| Crystal | Space group | System | Functional | Relative volume change [%] |
|---|---|---|---|---|
| BaLuO6Br | P312 | under 9 GPa | r2SCAN | -9.179 |
| In4Al4NAs7 | R3m | under 3 GPa | r2SCAN | -3.844 |
| SrRh2B2N | I4/mmm | at 10 GPa | r2SCAN | -4.706 |
| TiSTe | P-6m2 | under 6 GPa | r2SCAN+D3(BJ) | -11.12 |